{"compound": "SiHI3(ads) → SiHI2(ads) + I(ads) on NiSi(010) (Ni/Si termination, b < a < c)", "method": "harmonic transition-state theory on rev-vdW-DF2", "remark": "this method missed its lab check on barriers; a bond is so stretched that an adsorbate may be little more than its pieces; a reactant or product has no intact minimum", "log10 of the reverse reaction rate per site in s⁻¹ at unit coverages and 300 °C": 11.0}